Computed values

Q: What does HISS give for near-interface oxygen vacancy in a-SiO<sub>2</sub>/a-InGaZnO<sub>4</sub>, structural model 2 (a-InGaZnO<sub>4</sub> side, 4.4 Å from interface 2, local coordination 1 Ga + 1 In + 1 Zn) (remark: one site in one model; shallow levels aren't counted; the defect moves or rebonds away from this site; a lower structure may be missing)?
A: The stable charge across the gap of amorphous InGaZnO4 is 2 e.

Q: What does DFT (r2SCAN) give for O vacancy with added F near the amorphous Al<sub>2</sub>O<sub>3</sub>/amorphous InGaZnO<sub>4</sub> interface (at a depth of 0.4 Å in amorphous Al<sub>2</sub>O<sub>3</sub> from interface 2) (remark: one site in one model; shallow levels aren't counted)?
A: The stable charge across the gap of amorphous InGaZnO4 is 1 e.

Q: What does hybrid DFT (HSE06) give for an O vacancy near the interface of amorphous HfO2 on amorphous InGaZnO4 (0.8 Å into the amorphous HfO2 from interface 1, at a site bonded to 1 Ga + 2 Hf + 1 Zn) (remark: one site in one model; shallow levels aren't counted; a nearby site is lower; a lower state of another sort isn't counted; includes a wider rearrangement of the stack; a lower structure may be missing)?
A: The stable charge across the gap of amorphous InGaZnO4 is 2 e.